First-principles data

Pd₂RhTe₆ (C2/m, #12) by r²SCAN+rVV10 -> E_form -0.33 eV atom⁻¹
SrSc2Te4 (Cmcm) by r²SCAN+rVV10 -> E_form -1.59 eV atom⁻¹
Ca8GaAl2 (C2/m) by DFT-r2SCAN -> E_form -0.24 eV atom⁻¹
Ni₁₂AgSb₃ (P4/mmm, #123) by DFT-r2SCAN -> E_form -0.01 eV atom⁻¹
C3H7NO5 (P21/c) by r²SCAN+rVV10 -> E_form -0.84 eV atom⁻¹
US2Br2 (C2/m) by r²SCAN+rVV10 -> E_form -1.38 eV atom⁻¹
V₄GaGeC₂ (P6̄m2, #187) by DFT-r2SCAN -> E_form -0.56 eV atom⁻¹
CsHg₅Br₁₁ (C2/m, #12) by r²SCAN+rVV10 -> E_form -0.73 eV atom⁻¹
C₄H₁₈Cl₃GdN₆O₈ (C2/c, #15) by r²SCAN+rVV10 -> E_form -0.99 eV atom⁻¹
PtCu₄Zn₅ (P4/mmm, #123) by DFT-r2SCAN -> E_form -0.20 eV atom⁻¹
Ti2Ta4Al3C3 (C2/c) by DFT-r2SCAN -> E_form -0.70 eV atom⁻¹
Sc₂Fe₃Co (R3̄m, #166) by DFT-r2SCAN -> E_form -0.25 eV atom⁻¹